With r2SCAN, we obtain for Zr5Si4 in R-3m (+2.25% biaxial strain in the (0001) plane, other dimensions held) a DOS within ~0.2 eV of E_F of 0.351 states/eV per atom and an average in-plane stress (σ_xx + σ_yy)/2 (tensile > 0) of 5.040 GPa. With v2-sregTM, we obtain for Ti2CoPd in P4/mmm a DOS within ~0.2 eV of E_F of 1.176 states/eV per atom and an average v_F of 2.205 10⁵ m/s. Calculations on Nb3Hf3GeSi2 in P-62m (on the lattice of Zr3Hf3GeSi2) with r2SCAN yield a DOS within ~0.2 eV of E_F of 0.473 states/eV per atom. With WC, we obtain for Cu1 Ir2 Zr3 in Cmmm (under uniaxial strain of -4.5% in the [001] direction, other dimensions fixed) a DOS within ~0.2 eV of E_F of 0.699 states/eV per atom.